harmonic transition-state theory on RPBE//rev-vdW-DF2 predicts that the reaction TaBr₅* → TaBr₄* + Br* on Al-terminated Al₃Ta(110) precovered with 7.2 Br per nm² (slab area 1.4 × 10⁻¹⁴ cm² per cell) (remark: the layer has a lower arrangement that the search missed; the surface itself rearranges; the layer rearranges into a higher form than its reference, and a lower one may exist; may include a further rebuilding of the surface; only an estimate, as no saddle converged; may be too fast, as any rise to the separated fragments isn't counted) has a base-10 logarithm of the reaction probability per incident gas molecule at 300 °C, if not blocked by the layer of -19.9. HSE06-D3(BJ)//r2SCAN+rVV10 gives the reaction OH* + AcOH → OAc* + H2O (surface group's replacement) on hydroxylated wurtzite ZnO(0001), with 5.6 bridging OH per nm² (1.08 nm² cell) (remark: not checked against measurements; the polar slab has an unscreened field; the product isn't quite the equation's) a reaction energy from separated reactants to separated products of -1.05 eV, a pre-desorption reaction energy, from separated reactants to adsorbed products of -2.21 eV and a ΔE_des of the gaseous product of 1.16 eV. HSE06 on r2SCAN geometries predicts that an O atom (bonded to 2 Ga and 1 Zn; 3.83 Å from the defect) at an O vacancy (charge +2; the missing O was bonded to 4 Zn; nearest metals Zn at 2.2 Å, Zn at 2.6 Å, Zn at 2.8 Å, Ga at 3.1 Å and Zn at 3.3 Å) in amorphous ternary oxide containing gallium and zinc in a mole ratio of 1 to 2 (remark: such values missed their lab check; a learned potential made the glass; includes a lasting rearrangement of the glass) has a C_Q(¹⁷O) of 5.18 MHz. HSE06 predicts that Cl on O's site in amorphous Ga-Zn oxide (Ga:Zn = 1:5) (at an O site originally bonded to Zn at 1.96 Å, Zn at 2.00 Å, Zn at 2.02 Å, Zn at 2.03 Å) (remark: a learned potential made the glass; not checked against measurements; one site in one model) has a Fermi level, counted upwards from the conduction band minimum, at which the ion takes two electrons and parts into a neutral O vacancy and a distant ion (charge +1) of 0.44 eV. DD-RSH-CAM predicts that substitutional Re on the Ga site (Re_Ga) in zincblende gallium(III) phosphide has a ZPL for capture of a valence-band hole (initial charge state -1) of 1.81 eV, a Franck–Condon shift for hole capture at charge -1 of 0.20 eV, an average vibrational quantum for hole capture by a center of charge -1 of 30 meV, a lower bound on the HR factor for hole capture at charge -1 of 6.7, a classical NMP hole-capture barrier (initial charge state -1) of 3.21 eV and an emission peak energy for radiative hole capture in charge state -1 of 1.61 eV. HSE06 predicts that substitutional Co on the Ti site (Co_Ti) in anatase titania (#141) (charge -1, spin 2, about Cs symmetry, nucleus: O with 1 Co at 1.88 Å and 2 Ti at 1.92 to 1.97 Å, 1.88 Å from the atom with the most spin) has an oxygen-17 hyperfine interaction tensor eigenvalue closest to zero of -15.0 MHz, a ¹⁷O HFC principal value Aii (second largest in magnitude) of -18.3 MHz, a ¹⁷O A-tensor eigenvalue of largest magnitude of -26.6 MHz and an A_iso^core(¹⁷O) of 5.83 MHz. DD-PBE0 on HSE06 geometries predicts that a F–Zn defect pair (F_O–Zn_Ga) in beta-gallium(III) oxide (charge +1, spin 1/2, on the Ga site with 4 O at a mean 1.84 Å and the O site with 3 Ga at a mean 1.91 Å, about C1 symmetry, nucleus: Zn with 3 O at 1.86 to 1.96 Å and 1 F at 2.02 Å, part of the defect, 1.96 Å from the atom with the most spin) (remark: the isotropic part lacks core polarization) has a ⁶⁷Zn Fermi contact parameter a of -11.6 MHz and a Zn-67 anisotropic HFCC A_dip (A∥ = A_iso + 2A_dip) of -0.99 MHz. DD-PBE0 on HSE06 geometries predicts that a Sr–vacancy defect pair (Sr_Zr–V_O) in monoclinic zirconium dioxide (#14) (charge -1, spin 1/2, on the O site with 3 Zr at a mean 2.09 Å, about C1 symmetry, nucleus: O with 4 Zr at 2.17 to 2.30 Å, 2.18 Å from the atom with the most spin) has an isotropic hyperfine interaction with the oxygen-17 nucleus of -23.1 MHz, a ¹⁷O anisotropic HFCC A_aniso (A∥ = A_iso + 2A_aniso) of -2.16 MHz, a CQ(¹⁷O) of -0.92 MHz and a net unpaired spin inside the atomic Voronoi polyhedron of 0.018 electrons. PBEsol predicts that the band of the O-H stretch of weakly hydrogen-bonded OH bonded to Hf and Si (mixed with the O-H stretch of hydrogen-bonded OH bonded to Si; one mode per cell) at the reacting site after the step O-HfCl3* + glycol → O-HfCl2(OCH2CH2OH)* + HCl (earlier: HfCl4 binds at O-H and loses Cl as HCl) on SiO₂(101) (α-cristobalite, 4.9 single silanols/nm²) (computational cell 1.6 nm² in area) (remark: not checked against measurements; another conformer than in r2SCAN+rVV10; the product may have lower forms; rough, from few k-points) has an absolute IR intensity A per cell (E ∥ surface, both directions summed) of 100 km/mol. HSE06-D3(BJ)//r2SCAN+rVV10 gives the reaction N2H4 → NHNH2* + H* (dissociative adsorption) on pristine InAs(110) surface (slab model with a 1.57 nm² lateral cell) (remark: not checked against measurements) an E_ads before reaction (negative = bound) of -1.25 eV, an E_rxn (product vs. separated reactants) of 0.66 eV and a reaction energy relative to the separated reactants, product at the best site found of -0.26 eV. DD-r2SCAN gives a W–H defect pair (W_Hf–Hᵢ) in HfZrO₄ (HZO) (#7) (N↑ − N↓ equivalent to 1 μB at q = +2 and 2 μB at q = +1, higher-lying local minimum at q = +1) (remark: the pair isn't bound at some charges; the host also self-traps holes; such values missed their lab check) a vertical emission energy for radiative hole capture at charge state +1 of 2.58 eV and a Franck-Condon photoionization energy for hole release from charge +2 of 4.52 eV. PBE0-D3(BJ)//ωB97X-D3(BJ) predicts that the gas-phase ligand exchange MoO2Br2 + In(CH3)3 → MoO2(CH3)Br + In(CH3)2Br (remark: not checked against measurements) has a H(products) − H(reactants) at 298 K of -53.4 kJ mol⁻¹. rev-vdW-DF2 gives an ordered monolayer of the alkene C10H20 (Ge-H* + R-CH=CH2 → Ge-CH2CH2R*, R = octyl) on Ge(111), with one H on each top Ge atom (4.81 molecules per nm², 2 per cell) (remark: not checked against measurements) a reaction energy per molecule relative to the uncoated surface and gas-phase molecules (negative = favorable) of -1.95 eV and a ΔE_rxn per unit area (vs uncoated surface + gas, negative if exothermic) of -9.4 eV/nm². HSE06 on r2SCAN geometries predicts that an O atom (bonded to 1 In and 3 Zn; 3.10 Å from the defect) at an O vacancy (charge +2; the missing O was bonded to 2 In and 2 Zn; nearest metals In at 2.2 Å, Zn at 2.2 Å, In at 2.4 Å, Zn at 2.5 Å and Zn at 3.2 Å) in amorphous ternary oxide containing indium and zinc in a mole ratio of 1 to 5 (remark: such values missed their lab check; a learned potential made the glass; the structure isn't a minimum in HSE06) has a C_Q(¹⁷O) of -3.33 MHz. BEEF-vdW on rev-vdW-DF2 geometries gives an ordered monolayer of the phosphonic acid C6H6F9O3P (R-PO(OH)2 → RPO3H* + ½ H2, R = 1H,1H,2H,2H-perfluorohexyl) on bare Pt(111) surface (coverage 2.5 molecules nm⁻², 1 per surface cell) (remark: not checked against measurements) a reaction energy per molecule relative to the uncoated surface and gas-phase molecules (negative = favorable) of -0.78 eV and a WF of the uncoated surface of 5.91 eV. r²SCAN gives an O atom (bonded to 2 In and 1 Zn at 2.07 to 2.10 Å) in amorphous ternary oxide containing indium and zinc in a mole ratio of 5 to 1 (defect-free, melt-quenched sample 3) (remark: such values missed their lab check; a learned potential made the glass) a C_Q(¹⁷O) of -4.12 MHz and an asymmetry parameter of the nuclear quadrupole interaction of 0.84. ωB97M-V/SMD//B3LYP-D4 predicts that aqueous Mo-O scission with F⁻ as the etching species (MoO₂(OH)-OMoO₂OH cluster for MoO₃) (explicit solvation by 3 further H2O, 1 mol dm⁻³ etchant, mechanism in which the metal first coordinates the new ligand) (remark: this method missed its lab check; the metal has fewer neighbors than in many solids, so may react far more easily than its film; the metal may hold too few waters; ωB97M-V's barriers on metals are below measured ones; forms with a further bridge, which can be much lower, were left out) has a gas-phase electronic term ΔE‡_gas of the Gibbs energy of activation at 25 °C of 38.8 kJ mol⁻¹, a continuum solvation contribution to ΔG‡ at 25 °C of 15.3 kJ mol⁻¹, a ZPE correction to the activation free energy at 25 °C of -16.9 kJ mol⁻¹, a thermal enthalpy contribution to the Gibbs free energy of activation at 25 °C of -1.2 kJ mol⁻¹ and an entropic contribution (−TΔS‡) to the Gibbs free energy of activation at 25 °C of -0.4 kJ mol⁻¹. LC-ωPBE-D3(BJ)/SMD//B3LYP-D4 gives the aqueous cleavage of the Si-N bond of Si(NH2)3-NH2 (a cluster model of silicon nitride) by F⁻ (4 further explicit waters, etchant at 1 mol/L, associative path) (remark: this method missed its lab check; the change with temperature is unreliable; ωB97M-V's Si-N barriers are far below those from measured etch rates) a base-10 logarithm of the per-bond Eyring rate in s⁻¹ at 80 °C and an etchant concentration of 1 mol L⁻¹ of 2.7. RPBE//r2SCAN+rVV10 gives the reaction S (adatom) + Si (top layer) → S (top layer) + Si (adatom) (an adatom's exchange into the top layer) on clean 2×1 surface of pseudomorphic Si₀.₅Ge₀.₅(001) with the Si in-plane lattice parameter (in-plane strain −2.0%) (slab model with a 2.36 nm² lateral cell) (remark: not checked against measurements; one random arrangement of the alloy) a ΔE_rxn of 0.43 eV. G0W0@ωB97X-D3(BJ)//ωB97X-D3(BJ) predicts that gaseous SnBrI3 (name: bromotriiodotin) (remark: not checked against measurements) has a binding energy of the occupied level numbered 8 from the HOMO, degenerate sets counted once of 22.1 eV and a binding energy of the occupied level numbered 9 from the HOMO, degenerate sets counted once of 24.3 eV. DD-PBE0 on HSE06 geometries gives a Zn substitutional (Zn_C) in diamond (carbon) (charge state +1, total spin 3/2, approximate point group Td (-43m)) (remark: such values missed their lab check; not corrected for spin contamination; values under 150 MHz may be the supercell's) a spin-spin contribution to the zero-field splitting D of 0.00 MHz and a magnitude of the transverse zero-field splitting from dipolar spin-spin coupling alone of 0.00 MHz. PBEsol gives perovskite KTaO3 with 2 Na for K in 8 formula units (one quasi-random cell, stress-free, space group P4/mmm, pseudocubic axes a ≤ b ≤ c) (remark: not checked against measurements) a lattice constant a of 3.977 angstrom, a lattice parameter b of 3.977 angstrom, a length of lattice vector c of 3.977 angstrom, a cell volume divided by the number of formula units of 62.89 Å³ and an average M–X–M angle between connected octahedra of 179.4 °. HSE06 predicts that interstitial H near the interface of HfO2 on Ge(001) (0.5 Å into the Ge from interface 2, the lower (001) face of Ge against HfO2, bonded to 1 O at charge +1, bonded to 1 O at charge -1) (remark: one site in one model; one charge is only metastable; the H stays a proton, with its electrons on the stack's own atoms; its depth differs with its charge; this method missed its lab check; includes rebonding) has an ε_vert(0→-1) − EV(Ge) of 0.28 eV, an energy gained by relaxing the defect in charge state -1 from the geometry of charge state 0 of 1.89 eV, an ε_vert(-1→0) − EV(Ge) of -0.11 eV and a total mass-weighted displacement, 0/-1 of 12.9 amu^½ Å. r²SCAN predicts that dissolved Hf in VN (P-6m2) (rich limits set by the pure elements or spontaneous vacancies, ignoring other compounds) (remark: this method missed its lab check; this route is in doubt) has an equilibrium Ea for V-vacancy-assisted diffusion from the ground-state site, V-rich of 6.45 eV and an equilibrium Ea for V-vacancy-assisted diffusion from the ground-state site, N-rich of 3.74 eV.